Simulation summary

transition-state theory on rev-vdW-DF2//r²SCAN+rVV10 run on amorphous Si₃N₄ with 4.3 NH₂ and 4.3 NH per 100 Å² of surface, reaction Mo(CO)6 → Mo(CO)5* + CO at a full inhibitor layer of pivalic acid (bound by tBuCOOH + NH2* → C5H9O2* + NH3; 3.4 per nm²), less one molecule per cell,, 1.16 nm² surface unit cell, gas-phase pressure of 10 Pa (remark: not checked against measurements; its edge-sharing tetrahedra may be unusually reactive; one patch of a glass that a learned potential made; the slab has a lower form; with estimated vibrations) finished: log10 of the rate constant of the reaction from the adsorbed state in s⁻¹ (250 °C) = -5.7
transition-state theory on optB88-vdW//r²SCAN+rVV10 run on OH-terminated amorphous HfO₂ (6.7 OH nm⁻²), reaction pyrrole → NC4H4* + H* (by N-H scission), 1.19 nm² surface unit cell, gas-phase pressure of 10 Pa (remark: r2SCAN+rVV10 missed its lab check on sticking probabilities; a higher saddle may lie on the way; an approximate top, which may be no true saddle; one patch of a glass that a learned potential made; with estimated vibrations) finished: log10 of the rate constant of the reaction from the adsorbed state in s⁻¹ (250 °C) = 6.4
transition-state theory on HSE06-D3(BJ)//r²SCAN+rVV10 run on OH-terminated amorphous Al₂O₃ (7.2 OH nm⁻²), reaction O-[C3H7Cl2Si]* + MoCl5 → O-MoCl4* + [C3H7Cl2Si]Cl at a full inhibitor layer of trichloro(propyl)silane (bound by Si(nPr)Cl3 + H* → SiC3H7Cl2* + HCl; 2.7 per nm²), less one molecule per cell,, 1.11 nm² surface unit cell, gas-phase pressure of 10 Pa (remark: not checked against measurements; an unconfirmed saddle; one patch of a glass that a learned potential made; the slab has a lower form; with estimated vibrations) finished: log10 of the rate constant of the reaction from the adsorbed state in s⁻¹ (400 °C) = 0.2
transition-state theory on optB88-vdW//r²SCAN+rVV10 run on clean (110) surface of tungsten, reaction Hf(OtBu)4 → Hf(OtBu)3* + OtBu* (Hf(OtBu)4 = tetrakis(tert-butoxo)hafnium) at a full inhibitor layer of 3-hexyne (bound by hexyne → C6H9* + ½ H2; 3.4 per nm²), less one molecule per cell,, 1.48 nm² surface unit cell, gas-phase pressure of 10 Pa (remark: not checked against measurements; its electronic state is in doubt; with estimated vibrations) finished: log10 of the rate constant of the reaction from the adsorbed state in s⁻¹ (250 °C) = -16.5
transition-state theory on optB88-vdW//r²SCAN+rVV10 run on amorphous TiO2 with 4.1 OH per nm², reaction C3H9Si* + H2 → C3H10Si + H* at a full inhibitor layer of (dimethylamino)trimethylsilane (bound by SiMe3(NMe2) + H* → SiC3H9* + C2H7N; 3.4 per nm²), 1.46 nm² cell, gas at 10 Pa (remark: r2SCAN+rVV10 missed its lab check on layers' densities and losses; one patch of a glass that a learned potential made; with estimated vibrations) finished: log10 of the rate constant of the reaction from the adsorbed state in s⁻¹ (250 °C) = -10.8
transition-state theory on ωB97M-V//r²SCAN+rVV10 run on SiOCH, modeled as methylated amorphous SiO₂ with 2.8 Si-CH₃ and 1.4 OH per nm², reaction BuNH2 → C4H10N* + H* (by N-H scission, opening one of the surface's Si-O bonds; BuNH2 = butylamine), 1.45 nm² surface unit cell, gas-phase pressure of 10 Pa (remark: r2SCAN+rVV10 missed its lab check on sticking probabilities; a lower path may exist; one patch of a glass that a learned potential made; the slab may have a lower form; with estimated vibrations) finished: log10 of the rate constant of the reaction from the adsorbed state in s⁻¹ (250 °C) = -3.2
transition-state theory on HSE06-D3(BJ)//r²SCAN+rVV10 run on monoclinic ZrO₂(1̄11), hydroxylated (4.5 bridging OH per nm²), reaction O-[C3H9Si]* + Hf(NMe2)4 → O-Hf(NMe2)3* + [C3H9Si]NMe2 (Hf(NMe2)4 = tetrakis(dimethylamido)hafnium) at a full inhibitor layer of (dimethylamino)trimethylsilane (bound by SiMe3(NMe2) + H* → SiC3H9* + C2H7N; 3.0 per nm²), 1.33 nm² surface unit cell, gas-phase pressure of 10 Pa (remark: not checked against measurements; from a constrained structure, not a true saddle; with estimated vibrations) finished: log10 of the rate constant of the reaction from the adsorbed state in s⁻¹ (250 °C) = -33.3
transition-state theory on optB88-vdW//r²SCAN+rVV10 run on clean (0001) surface of ruthenium, reaction [C2H5O]* + HfI4 → I* + [C2H5O]HfI3 at a full inhibitor layer of ethanol (bound by EtOH → C2H5O* + ½ H2; 5.7 per nm²), less one molecule per cell,, 1.57 nm² surface unit cell, gas-phase pressure of 10 Pa (remark: not checked against measurements; a lower path may exist; from a constrained structure, not a true saddle; the top may be a constrained point on the way into the layer; with estimated vibrations) finished: log10 of the rate constant of the reaction from the adsorbed state in s⁻¹ (250 °C) = 8.2